Computed values

Task: estimate the r2SCAN + harmonic transition-state theory result for a regular near-interface C-C bond in SiO$_2$/polar-face 4H-SiC (model 4) (1.1 Å into the 4H-SiC from interface 1, the Si face, (0001), of 4H-SiC against SiO2, total charge 0, reaction: C-C + H2 → C-H + H-C) (remark: one path at one site in one model; only H's modes are counted; no tunnelling; not checked against measurements).
Answer: forward H/D kinetic isotope effect at 125 °C 1.5, forward H/D kinetic isotope effect at 400 °C 1.6, H/D KIE for the reverse step at 125 °C 5.9 and H/D KIE for the reverse step at 400 °C 2.7

Q: What does r2SCAN + harmonic transition-state theory give for an N dangling bond (backed by two Al and one Ga) near the interface of Si$_3$N$_4$ on the polar faces of Al$_{0.25}$Ga$_{0.75}$N (0.8 Å into the Al0.25Ga0.75N from interface 2, the N face, (000-1), of Al0.25Ga0.75N against Si3N4, total charge 0, reaction: N-H + H′2 → N-H′ + HH′) (remark: one path at one site in one model; an end point may not be fully relaxed; more than one step, with one saddle converged; only H's modes are counted; no tunnelling; not checked against measurements)?
A: The forward H/D kinetic isotope effect at 125 °C is 3.9 and the forward H/D kinetic isotope effect at 400 °C is 2.4.

Q: What does r2SCAN + harmonic transition-state theory give for a Si dangling bond bonded to two O atoms and one Si atom near the interface between SiO$_2$ and Si(001) in model 2 (0.9 Å into the amorphous SiO2 from interface 1, total charge 0, reaction: Si-H + HF → Si-F + H2) (remark: one path at one site in one model; the reactants have a lower arrangement; only H's modes are counted; no tunnelling; not checked against measurements)?
A: The forward H/D kinetic isotope effect at 125 °C is 2.9 and the forward H/D kinetic isotope effect at 400 °C is 2.1.

Task: estimate the r2SCAN + harmonic transition-state theory result for an interfacial Ge dangling bond (Si₂Ge back-bonds) at SiO$_2$ on unstrained Si$_{0.5}$Ge$_{0.5}$(001) (1.4 Å into the Si0.5Ge0.5 from interface 1, total charge 0, reaction: Ge• + H2 → Ge-H + H) (remark: one path at one site in one model; the released atom ends up bonded, not free; only H's modes are counted; no tunnelling; the same calculation in HSE06 missed its lab check).
Answer: forward H/D kinetic isotope effect at 125 °C 4.9, forward H/D kinetic isotope effect at 400 °C 2.9, H/D KIE for the reverse step at 125 °C 3.9 and H/D KIE for the reverse step at 400 °C 2.2

Task: estimate the r2SCAN + harmonic transition-state theory result for a Si dangling bond (backed by three N) near the interface of Si3N4 on the polar faces of GaN (5.1 Å into the amorphous Si3N4 from interface 2, the N face, (000-1), of GaN against Si3N4, total charge 0, reaction: Si-H + H′2 → Si-H′ + HH′) (remark: one path at one site in one model; a route with other bond changes is lower; only H's modes are counted; no tunnelling; not checked against measurements).
Answer: forward H/D kinetic isotope effect at 125 °C 2.4, forward H/D kinetic isotope effect at 400 °C 1.8, H/D KIE for the reverse step at 125 °C 2.4 and H/D KIE for the reverse step at 400 °C 1.8

Task: estimate the r2SCAN + harmonic transition-state theory result for O vacancy in the vicinity of the a-In$_3$GaZn$_2$O$_8$/a-Al$_2$O$_3$ interface (1.4 Å into the amorphous Al2O3 from interface 2, total charge +1, reaction: H in the O vacancy → the vacancy + H on a nearby anion) (remark: one path at one site in one model; only H's modes are counted; no tunnelling; not checked against measurements).
Answer: forward H/D kinetic isotope effect at 125 °C 1.6 and forward H/D kinetic isotope effect at 400 °C 1.5

Task: estimate the r2SCAN + harmonic transition-state theory result for an N dangling bond (backed by three Ga) near the interface of Al$_2$O$_3$ on GaN(0001) (1.0 Å into the GaN from interface 2, the N face, (000-1), of GaN against Al2O3, total charge +1, reaction: among the atoms of N-H + H on an anion, a step that breaks N-H, O-H, Al-O, Al-O and Al-O and forms N-H, O-Al and O-H) (remark: one path at one site in one model; a more direct path may be much lower; more than one step, with one saddle converged; the reactants have a lower arrangement; only H's modes are counted; no tunnelling; not checked against measurements).
Answer: forward H/D kinetic isotope effect at 125 °C 4.1 and forward H/D kinetic isotope effect at 400 °C 2.5

Q: What does r2SCAN + harmonic transition-state theory give for a Si dangling bond back-bonded to three C atoms near the Al$_2$O$_3$/4H-SiC(0001) interface (0.8 Å into the 4H-SiC from interface 1, the Si face, (0001), of 4H-SiC against Al2O3, total charge 0, reaction: Si• + HF → Si-F + H) (remark: one path at one site in one model; a route with other bond changes is lower; only H's modes are counted, with one too many at the saddle; no tunnelling; not checked against measurements)?
A: The forward H/D kinetic isotope effect at 125 °C is 2.5, the forward H/D kinetic isotope effect at 400 °C is 1.5, the H/D KIE for the reverse step at 125 °C is 0.9 and the H/D KIE for the reverse step at 400 °C is 0.9.